First-principles data

We ran transition-state theory on RPBE with r2SCAN+rVV10's prefactor on Co/Cu(100) (single adatom, 1.5% biaxial tensile strain) (remark: not checked against measurements) and found that its rate per path of hopping in the easiest direction (25 °C) is 220 s⁻¹, its rate per path of hopping in the easiest direction (100 °C) is 25000 s⁻¹, its rate per path of hopping in the easiest direction (250 °C) is 5.6e+06 s⁻¹ and its rate per path of hopping in the easiest direction (400 °C) is 1.1e+08 s⁻¹.